Q: What does DFT-r2SCAN give for Ca4Ag5Si3 in Cm?
A: The ωp is 2.55 eV, the root-mean-square Fermi velocity is 3.68 ×10⁵ m/s, the ρλ is 36.7 ×10⁻¹⁶ Ω m², the minimum plasma frequency is 1.60 eV, the ωp,max is 3.37 eV and the figure of merit ρλ along the optimal transport axis is 21.1 ×10⁻¹⁶ Ω m².

Q: What does DFT-r2SCAN give for Co3B in Pnma, no. 62?
A: The ωp is 3.03 eV, the root-mean-square Fermi velocity is 2.07 ×10⁵ m/s, the ρλ is 14.7 ×10⁻¹⁶ Ω m², the minimum plasma frequency is 2.89 eV, the ωp,max is 3.12 eV and the figure of merit ρλ along the optimal transport axis is 13.4 ×10⁻¹⁶ Ω m².

Task: estimate the DFT-r2SCAN result for ThPd6Pb in P4/mmm.
Answer: ωp 3.49 eV, root-mean-square Fermi velocity 6.59 ×10⁵ m/s, ρλ 27.5 ×10⁻¹⁶ Ω m², minimum plasma frequency 3.13 eV, ωp,max 3.66 eV and figure of merit ρλ along the optimal transport axis 24.6 ×10⁻¹⁶ Ω m²

Q: What does DFT-r2SCAN give for Ni8Pt3Ga in Cm, no. 8?
A: The ωp is 4.43 eV, the root-mean-square Fermi velocity is 3.37 ×10⁵ m/s, the ρλ is 10.7 ×10⁻¹⁶ Ω m², the minimum plasma frequency is 3.89 eV, the ωp,max is 5.25 eV and the figure of merit ρλ along the optimal transport axis is 7.04 ×10⁻¹⁶ Ω m².

Task: estimate the DFT-r2SCAN result for Nb11W in Immm, no. 71.
Answer: ωp 6.38 eV, root-mean-square Fermi velocity 4.69 ×10⁵ m/s, ρλ 6.20 ×10⁻¹⁶ Ω m², minimum plasma frequency 6.18 eV, ωp,max 6.56 eV and figure of merit ρλ along the optimal transport axis 6.03 ×10⁻¹⁶ Ω m²

Q: What does DFT-r2SCAN give for HfTiAs in P4/nmm, no. 129?
A: The ωp is 3.89 eV, the root-mean-square Fermi velocity is 4.48 ×10⁵ m/s, the ρλ is 15.5 ×10⁻¹⁶ Ω m², the minimum plasma frequency is 2.53 eV, the ωp,max is 4.41 eV and the figure of merit ρλ along the optimal transport axis is 12.3 ×10⁻¹⁶ Ω m².

Q: What does DFT-r2SCAN give for Zr2TiSi2 in P4/mbm, no. 127?
A: The ωp is 2.04 eV, the root-mean-square Fermi velocity is 2.81 ×10⁵ m/s, the ρλ is 35.7 ×10⁻¹⁶ Ω m², the minimum plasma frequency is 1.88 eV, the ωp,max is 2.12 eV and the figure of merit ρλ along the optimal transport axis is 33.8 ×10⁻¹⁶ Ω m².

Task: estimate the DFT-r2SCAN result for Co2NiRh in I4/mmm, no. 139.
Answer: ωp 6.14 eV, root-mean-square Fermi velocity 4.98 ×10⁵ m/s, ρλ 8.10 ×10⁻¹⁶ Ω m², minimum plasma frequency 5.93 eV, ωp,max 6.24 eV and figure of merit ρλ along the optimal transport axis 7.55 ×10⁻¹⁶ Ω m²

Task: estimate the DFT-r2SCAN result for Y6NiSn2 in P-62m, no. 189.
Answer: ωp 2.68 eV, root-mean-square Fermi velocity 3.47 ×10⁵ m/s, ρλ 26.6 ×10⁻¹⁶ Ω m², minimum plasma frequency 1.36 eV, ωp,max 4.22 eV and figure of merit ρλ along the optimal transport axis 11.4 ×10⁻¹⁶ Ω m²

Task: estimate the DFT-r2SCAN result for HfRhP in Pnma.
Answer: ωp 0.93 eV, root-mean-square Fermi velocity 2.95 ×10⁵ m/s, ρλ 188 ×10⁻¹⁶ Ω m², minimum plasma frequency 0.89 eV, ωp,max 0.98 eV and figure of merit ρλ along the optimal transport axis 174 ×10⁻¹⁶ Ω m²

Task: estimate the DFT-r2SCAN result for ZnGa5Bi in P4/mmm, no. 123.
Answer: ωp 8.52 eV, root-mean-square Fermi velocity 12.3 ×10⁵ m/s, ρλ 8.79 ×10⁻¹⁶ Ω m², minimum plasma frequency 8.09 eV, ωp,max 9.31 eV and figure of merit ρλ along the optimal transport axis 7.42 ×10⁻¹⁶ Ω m²

Task: estimate the DFT-r2SCAN result for V4MoFe3 in Pmmm, no. 47.
Answer: ωp 4.86 eV, root-mean-square Fermi velocity 4.07 ×10⁵ m/s, ρλ 9.09 ×10⁻¹⁶ Ω m², minimum plasma frequency 4.61 eV, ωp,max 5.00 eV and figure of merit ρλ along the optimal transport axis 8.45 ×10⁻¹⁶ Ω m²

Q: What does DFT-r2SCAN give for Sr2Ca in Cmcm, no. 63?
A: The ωp is 1.30 eV, the root-mean-square Fermi velocity is 2.88 ×10⁵ m/s, the ρλ is 93.7 ×10⁻¹⁶ Ω m², the minimum plasma frequency is 0.96 eV, the ωp,max is 1.68 eV and the figure of merit ρλ along the optimal transport axis is 56.1 ×10⁻¹⁶ Ω m².

Task: estimate the DFT-r2SCAN result for TiNi4Pt in F-43m.
Answer: ωp 3.00 eV, root-mean-square Fermi velocity 2.45 ×10⁵ m/s, ρλ 14.7 ×10⁻¹⁶ Ω m² and charge-current spin polarization Pj -11 %

Task: estimate the DFT-r2SCAN result for Hf2Co2PdAl5 in P4/mbm, no. 127.
Answer: ωp 3.09 eV, root-mean-square Fermi velocity 4.01 ×10⁵ m/s, ρλ 22.0 ×10⁻¹⁶ Ω m², minimum plasma frequency 3.03 eV, ωp,max 3.21 eV and figure of merit ρλ along the optimal transport axis 20.1 ×10⁻¹⁶ Ω m²

Task: estimate the DFT-r2SCAN result for La2Au4InSi3 in P-4m2, no. 115.
Answer: ωp 4.39 eV, root-mean-square Fermi velocity 6.62 ×10⁵ m/s, ρλ 18.1 ×10⁻¹⁶ Ω m², minimum plasma frequency 3.39 eV, ωp,max 4.82 eV and figure of merit ρλ along the optimal transport axis 15.1 ×10⁻¹⁶ Ω m²